Mo3Co2PtAl2 in Pm by hybrid DFT (HSE06) -> density of states within about 0.4 eV of the Fermi level 0.531 states/eV per atom
MnFeRh4Al2 in P4/mmm, no. 123, neutral vacant rhodium site, 32 atoms/cell by DFT (r2SCAN) -> density of states within about 0.4 eV of the Fermi level 0.301 states/eV per atom, spin polarisation near the Fermi level 27.58 %, net spin moment of the cell 34.11 μB, largest spin moment on one atom 3.878 μB